Simulation summary

Q: What does optB88-vdW give for a Va_Ba (q = 0) center in BaAuGa (No. 198) (24-atom host supercell)?
A: The density of states N(E) averaged over approximately E_F ± 0.4 eV is 0.502 states/eV per atom.

Q: What does r2SCAN+D3(BJ) give for a neutral Po vacancy in HfPo (P63/mmc) (36-atom cell)?
A: The density of states N(E) averaged over approximately E_F ± 0.4 eV is 0.589 states/eV per atom.

Task: estimate the GGA-PBEsol result for Nb3VRu4 (No. 123).
Answer: density of states N(E) averaged over approximately E_F ± 0.4 eV 0.961 states/eV per atom

Task: estimate the HSE06 result for Y2Ir3CoGa4 (No. 115).
Answer: density of states N(E) averaged over approximately E_F ± 0.4 eV 0.363 states/eV per atom

Q: What does r2SCAN+rVV10 give for a Pd_Cu center (site 2 of 2) in Cu3Al (No. 139) (with 16.7% palladium)?
A: The density of states N(E) averaged over approximately E_F ± 0.4 eV is 0.302 states/eV per atom.

Task: estimate the GGA-PBEsol result for a Va_Ge (q = 0) center (site 5 of 7) in ordered Ge3.5Si1.5C2 (No. 8) (42-atom host supercell).
Answer: density of states N(E) averaged over approximately E_F ± 0.4 eV 0.194 states/eV per atom

Task: estimate the GGA-PBEsol result for a Va_Cu (q = 0) center (10-fold site) in Ca2LaCu4Ga2 (No. 12) (27-atom host supercell).
Answer: density of states N(E) averaged over approximately E_F ± 0.4 eV 0.614 states/eV per atom

Q: What does HSE06 give for a Bi_As center (9-fold site) in SrRh6As4 (No. 187) (1 of 12 replaced)?
A: The density of states N(E) averaged over approximately E_F ± 0.4 eV is 0.357 states/eV per atom.

Q: What does GGA-PBEsol give for Ta substituting for Sc (4-fold site) in Sc5Co2Te (Fmmm) (1 in 20)?
A: The density of states N(E) averaged over approximately E_F ± 0.4 eV is 0.947 states/eV per atom.

Task: estimate the HSE06+D3(BJ) result for a neutral W-on-Mo antisite (site 2 of 2) in WTiMo2S8 (P3m1) (36-atom cell).
Answer: density of states N(E) averaged over approximately E_F ± 0.4 eV 0.095 states/eV per atom

Q: What does r²SCAN give for copper-site vanadium in CuMoO4-III (1 of 4 replaced) (remark: not the ground state)?
A: The density of states N(E) averaged over approximately E_F ± 0.4 eV is 0.231 states/eV per atom, the net spin magnetization integrated over the cell is 0.000 Bohr magnetons and the highest spin moment of any atom is 0.916 Bohr magnetons.

Q: What does LDA give for a Va_Ru (q = 0) center (14-fold site) in Ru2RhNi2Al5 (No. 99) (40-atom host supercell)?
A: The density of states N(E) averaged over approximately E_F ± 0.4 eV is 0.427 states/eV per atom.

Q: What does TM give for a Zn_W center in chi-WCo3 (with 25% zinc)?
A: The density of states N(E) averaged over approximately E_F ± 0.4 eV is 0.973 states/eV per atom, the spin polarisation near the Fermi level is -32.55 %, the net spin magnetization integrated over the cell is 7.674 Bohr magnetons and the highest spin moment of any atom is 0.930 Bohr magnetons.

Q: What does HSEsol give for a P_S center (site 6 of 6) in TaSn4S6Se4 (No. 156) (1 of 18 replaced)?
A: The density of states N(E) averaged over approximately E_F ± 0.4 eV is 0.250 states/eV per atom.

Task: estimate the r²SCAN result for a Ga_Pd center in TiPdSi2 (No. 123) (with 25% gallium) (remark: doubtful: this method may have relaxed the cell to another structure than the given one).
Answer: density of states N(E) averaged over approximately E_F ± 0.4 eV 0.441 states/eV per atom

Q: What does r²SCAN give for Zr6Zn5In (No. 71)?
A: The density of states N(E) averaged over approximately E_F ± 0.4 eV is 0.624 states/eV per atom.